crystal & space group & functional & result \\
\hline
Rh₂ZnGe & Fm-3m & r2SCAN & average Bader volume of Rh 15.7 Å3; average Bader volume of Zn 10.1 Å3; average Bader volume of Ge 12.5 Å3 \\
Mg₃Cu₂Al₇ & R-3m & r2SCAN & σ_abs/V for a small spherical nanoparticle in water at λ = 400–700 nm 6.2 μm²/μm³; σ_abs/V for a small spherical nanoparticle in water at λ = 700–1350 nm 2.0 μm²/μm³ \\
Nb₆SI₉ & P-1 & r²SCAN+rVV10 & sulfur electric field gradient (Vzz) 4.34 ×10²¹ V/m²; S quadrupolar asymmetry parameter ηQ 0.21; magnitude of e²qQ/h at the S site 7.28 MHz; highest S NQR frequency 3.66 MHz \\
K₂BaSnTe₄ & I-42m & r²SCAN+rVV10 & avg. Bader charge (K) 0.79 e; avg. Bader charge (Ba) 1.41 e; avg. Bader charge (Sn) 0.76 e; avg. Bader charge (Te) -0.94 e \\
V3Mo2Rh & P4/mmm & r2SCAN & average Bader volume of V 10.4 Å3; average Bader volume of Mo 17.3 Å3; average Bader volume of Rh 18.7 Å3 \\
CaMg₂Sn₃ & Cmmm & r2SCAN & shortest Mg–Sn distance 3.13 angstrom; shortest Ca–Sn distance 3.24 angstrom \\
AcAgO₂ & P6₃/mmc & r2SCAN & heat of formation -2.32 eV per atom \\
DyCu₄In & F-43m & r2SCAN & onset of interband transitions 0.64 eV; Q_LSP (−ε′/ε″) at 633 nm 0.51; solar energy absorption of an opaque layer 33 %; luminous transmittance T_lum for a 10 nm thin film 14 %; mean imaginary part of the interband dielectric function from 800 to 2500 nm 38 \\
Rb₂Ce₂PuS₆ & C2/m & r²SCAN+rVV10 & shortest Pu–S distance 2.77 angstrom; shortest Ce–S distance 2.79 angstrom; shortest Rb–S distance 3.36 angstrom \\
CuCrHfS₄ & P2₁/m & r2SCAN & avg. Bader charge (Cu) 0.58 e; avg. Bader charge (Cr) 1.39 e; avg. Bader charge (Hf) 2.17 e; avg. Bader charge (S) -1.03 e \\
K₃Sr₂UO₆ & C2/m & r²SCAN+U & heat of formation -2.79 eV per atom \\
MnAuZn & P-62m & r2SCAN & avg. Bader charge (Mn) 0.86 e; avg. Bader charge (Au) -1.11 e; avg. Bader charge (Zn) 0.25 e \\
MgSb₂Se₄ & C2/m & r²SCAN+rVV10 & me* (DOS) 0.20 m0; Nc at 300 K 2.2e+18 cm^-3; ΔE to next CB 0.68 eV; hole effective mass 0.56 m0; valence-band density-of-states effective mass 2.0 m0; NV (300 K) 7.2e+19 cm^-3 \\
HfV₆Sn₄ & R-3m & r2SCAN & tin 5p occupation number per atom 3.1; occupied Sn 5p band centre relative to EF -3.45 eV \\
manganese aluminum & Pnma & r2SCAN & σ_abs/V for a small spherical nanoparticle in water at λ = 400–700 nm 16 μm²/μm³; σ_abs/V for a small spherical nanoparticle in water at λ = 700–1350 nm 5.9 μm²/μm³ \\
Ni₄CBi₂ & I4/mmm & r2SCAN & volume per atom 14.9 Å³/atom \\